r²SCAN ΔSCF on r²SCAN+rVV10 geometries run on α-cristobalite SiO₂(101) surface with 4.9 F atoms per nm², N atom (bonded to 2 C and Si, and to Si of the surface) of intact adsorbed SiMe3(NMe2), adsorbate coverage of 0.61 per nm² (remark: not checked against measurements) finished: N 1s BE shift referenced to N attached to 2 C and one Si in TMSDMA vapor = 2.07 eV, initial-state shift ΔE_init(N 1s) relative to N bonded to 2 C and Si in a free Me3SiNMe2 molecule = 3.03 eV, N 1s binding energy shift due to final-state screening (reference: nitrogen attached to 2 C and one Si in an isolated SiMe3(NMe2) molecule) = -0.96 eV
rev-vdW-DF2//r²SCAN+rVV10 run on Ti(OiPr)4 adsorbed on bare bixbyite Y2O3(111), not dissociated, surface concentration 0.52E14 cm-2 (remark: not checked against measurements) finished: electronic adsorption energy ΔE_ads, exothermic negative = -3.20 eV